First-principles data

PBEsol run on tetragonal Nb2WZr [P4/mmm] finished: density of states within about 0.2 eV of the Fermi level = 1.296 states/eV per atom, mean Fermi velocity = 4.194 10⁵ m/s, shear modulus (Hill average) = 28.24 GPa, Young's modulus (Hill average) = 80.17 GPa, elastic constant C11 = 251.6 GPa, elastic constant C12 = 148.2 GPa
BEEF-vdW run on orthorhombic COZr2 [Pmma] finished: density of states within about 0.2 eV of the Fermi level = 0.284 states/eV per atom
HSE06 run on monoclinic tungsten(V) oxytribromide [C2/m], uniaxial [100] strain of -2% finished: density of states within about 0.2 eV of the Fermi level = 0.439 states/eV per atom
HSE06 run on tetragonal HfIr2Zn [P4/mmm] finished: density of states within about 0.2 eV of the Fermi level = 0.129 states/eV per atom